amorphous InGaZnO4 (cooled at 3 K/ps), O atom (neighbours In at 2.29 Å (which has 6 O), Zn at 2.29 Å (4 O), In at 2.29 Å (5 O), In at 2.32 Å (5 O), In at 2.34 Å (6 O); 2.82 Å from the defect) at an O vacancy (charge +1; the missing O was bonded to 2 In and 1 Ga; nearest metals In at 2.0 Å, Ga at 2.0 Å, In at 2.1 Å, Ga at 3.3 Å and Zn at 3.5 Å)
functional: LAK on r2SCAN geometries
remark: not checked against measurements; a learned potential made the glass; it may ionize in a larger cell; this form is never the stable one in HSE06
isotropic ¹⁷O hyperfine coupling: -98.0 MHz
principal ¹⁷O hyperfine value (smallest in size): -83.0 MHz
principal ¹⁷O hyperfine value (middle in size): -83.0 MHz
principal ¹⁷O hyperfine value (largest in size): -127 MHz